First-principles data

| Formula | Space group | Functional | C44 [GPa] |
|---|---|---|---|
| TaV2MoCN3 | P3m1 | SevenNet-l3i5 (machine-learned potential) | 100.2 |